ligand exchange [Zn(H₂O)₆]²⁺ + C₂H₃O₃⁻ ⇄ [Zn(C₂H₃O₃)(H₂O)₄]⁺ + 2 H₂O in aqueous medium, ligand, in any protonation state: glycolate by PBE0-D3(BJ)/SMD//B3LYP-D4 with no outer waters (remark: the same calculation in ωB97M-V/SMD missed its lab check; the method's mean absolute error on like measurements is 8.8 log units) => log K for binding at 25 °C 5.4
gaseous SiCl(SH), name: chloro(sulfanyl)silicon by ωB97M-V//ωB97X-D3(BJ) (remark: not checked against measurements) => vertical ionization potential 9.46 eV, IP_ad 9.10 eV, VEA 0.52 eV, AEA 0.86 eV, anion VDE 1.39 eV
InGaZnO₄ quenched into the amorphous state at 270 K ps⁻¹, Ga atom (bonded to 6 O at 1.91 to 2.19 Å), non-defective cell, melt-quench realization 6 by DFT-r2SCAN (remark: such values missed their lab check; a learned potential made the glass) => quadrupole interaction constant C_Q of the ⁷¹Ga nucleus -5.7 MHz, η_Q 0.66
gas-phase reaction Co(MeCp)2 + HF → Co(MeCp)F + MeCpH by transition-state theory on ωB97M-V//PBE0-D3(BJ) (remark: not checked against measurements; unsure, as CCSD(T) disagrees; a ground state's spin is unsure; the products need a change of spin; the barrier from the reactants' complex may be much higher) => common logarithm of the pseudo-unimolecular rate constant in s⁻¹ at 200 °C with the co-reactant at 100 Pa -5.7, common logarithm of the pseudo-unimolecular rate constant in s⁻¹ at 300 °C with the co-reactant at 100 Pa -4.2, common logarithm of the pseudo-unimolecular rate constant in s⁻¹ at 400 °C with the co-reactant at 100 Pa -3.1
methylated amorphous SiO₂ with 2.8 × 10¹⁴ Si-CH₃/cm² and 1.4 × 10¹⁴ OH/cm² (SiOCH model), ethanethiol adsorbed, 1.45 nm² of surface per supercell by r²SCAN+rVV10 (remark: one patch of a glass that a learned potential made; the slab may have a lower form) => dipole moment change per cell upon adsorption (positive end outward = positive) -0.17 e Å, ΔZPE for adsorption 0.03 eV, adsorption entropy ΔS_ads at 250 °C and 1 bar, harmonic approximation -149 J/(mol K)
4H-silicon carbide, substitutional In impurity at the C site (In(C)), substitutional site 2b, coordination number 4 with Si ligands, mean bond length at the site 1.88 Å by DFT-HSE06 => r_min(In–Si), charge state q = +4 2.38 Å, magnitude of the In displacement from its lattice site for defect charge +4 0.11 Å, r_min(In–Si), charge state q = +3 2.37 Å, magnitude of the In displacement from its lattice site for defect charge +3 0.08 Å, r_min(In–Si), charge state q = +2 2.36 Å, magnitude of the In displacement from its lattice site for defect charge +2 0.02 Å
the aqueous cleavage of the Ge-F bond of [GeF5-F]²⁻ by water (helped by HF), 3 further explicit waters, etchant at 1 mol/L, dissociative path by ωB97M-V/SMD//B3LYP-D4 (remark: this method missed its lab check; the change with temperature is unreliable; continuum solvation is poor at so high a charge) => ΔG‡(80 °C, largest rise from reactants or any earlier minimum) 92.2 kJ/mol, log₁₀(k_TST/s⁻¹) per bond (80 °C, [etchant] = 1 M) -0.8
A-type lanthanum oxide, substitutional F impurity at the O site (F(O)), charge 0, spin 1/2, on the O site with 6 La at a mean 2.73 Å, about C3v symmetry, nucleus: La with 7 O at 2.33 to 2.75 Å, 3.86 Å from the atom with the most spin, mean of 3 alike by DD-PBE0 on HSE06 geometries (remark: this charge is never the stable one; the defect's images may have set the spin's place) => Voronoi spin population of the atom 0.006 electrons
CuAl₂ (copper dialuminide) (space group I4/mcm, tetragonal), N atoms randomly occupying interstitial sites, defect-to-lattice-site ratio 6.2:100, frozen ions, orientationally averaged by LDA + Kubo-Greenwood on PBEsol geometries (remark: not checked against measurements) => electrical resistivity in the T → 0 limit 51.7 uOhm cm, residual resistivity per unit defect concentration 8.4 μΩ cm per % of sites
Al-doped polar orthorhombic ZrO₂ (Pca2₁) with Al on 6.25% of cation sites and charge-compensating vacancies on 1.56% of O sites, (001) film, 0% biaxial strain, Zr₃₀Al₂O₆₃ SQS cell, homogeneous polarization switching via the tetragonal phase by HSE06 on r²SCAN+rVV10 geometries (remark: not checked against measurements; the reversed state isn't stable) => barrier for reaching the tetragonal structure 11.8 meV per formula unit
oxygen vacancy near the a-Al₂O₃/a-InGaZn₄O₇ interface, 6.7 Å into the amorphous InGaZn4O7 from interface 2, total charge +2, reaction: H in the O vacancy + H on a nearby anion → the vacancy + H2 by r²SCAN + harmonic transition-state theory (remark: one path at one site in one model; may include a change elsewhere in the stack; only H's modes are counted; no tunnelling; not checked against measurements) => ratio of forward rate constants for H and D, k_f(H)/k_f(D), at 125 °C 3.2, ratio of forward rate constants for H and D, k_f(H)/k_f(D), at 400 °C 2.1, KIE (k_H/k_D) of the reverse reaction at 125 °C 2.2, KIE (k_H/k_D) of the reverse reaction at 400 °C 2.0
CH₃C* → CH₂C* + H* on Al/Rh-terminated RhAl(110) by r²SCAN+rVV10//rev-vdW-DF2 (remark: not checked against measurements) => ΔE of reaction with adsorbates at infinite separation -0.06 eV